Simulation summary

Co2Ru2GeSi (space group P4mm) by r2SCAN (remark: doubtful; without LO-TO splitting) -> highest Γ-point phonon frequency 383 1/cm
CsZn₄N₂As (space group #123) by optPBE-vdW -> atomic volume 18 Å^3/atom
lanthanum yttrium oxide (space group #13) by PBEsol -> formation energy per atom -3.5 eV/atom
TbPd₄Au (space group #216) by PBEsol -> density ρ 12.81 g/cc, mean nearest-neighbour (NN) spacing 2.761 angstrom, cell parameter a 7.400 angstrom, avg. NN distance at the Pd site (6 neighbors) 2.616 angstrom
Sr2MgHgAs4 (space group I-4m2) by PET-MAD-S 1.6 (machine-learned potential) -> lowest Γ-point phonon frequency excluding acoustic modes (imaginary reported as negative) -214.8 1/cm
AgZn5 (space group Cmmm), -1.5% uniaxial strain along [010] by PBEsol -> atomic volume 14 Å^3/atom
NdRh₂Cd (space group #51) by PBEsol+SOC -> DOS within ~0.2 eV of E_F 0.948 states/eV per atom
AsNS₂F₆ (space group #12), at 2 GPa by rev-vdW-DF2 -> computed electronic band gap 2.2 eV